1. Al6As5Sb (space group P3m1), +0.5% biaxial strain in the (0001) plane: PBE mean atomic volume 24.8 Å³ per atom
2. SnO, sheet, +3% uniaxial strain along a shortest lattice vector: LDA EA 2.75 eV
3. Ba3ZrTi2O9 (space group P4/mmm), -1.5% biaxial strain in the (100) plane: HSE03 calculated smallest valence-to-conduction band gap at the same k-point 3.180 eV
4. InSc3AlN5 (space group Cm): HSEsol calculated smallest valence-to-conduction band gap at the same k-point 2.612 eV
5. rhombohedral Al2PAs (space group R3m): PBE (remark: without LO-TO splitting) ω_max(Γ) 432 1/cm
6. hexagonal AlGaIn2O6 (space group P-6m2), pressure: 4 GPa: LDA relative volume change -1.837 %
7. γ-indium(III) selenide: PBEsol+D3(BJ) calculated energy band gap 0.95 eV; vs expt.: band gap = 1.81 eV (γ)
8. TiWS2Te2, two-dimensional structure: PBE ⟨dNN⟩ 2.522 angstrom, vertical distance between the top and bottom atoms 3.428 angstrom, lattice parameter a 3.443 angstrom, b-axis lattice constant 5.999 angstrom, average distance from the Ti site to its 6 nearest neighbors 2.621 angstrom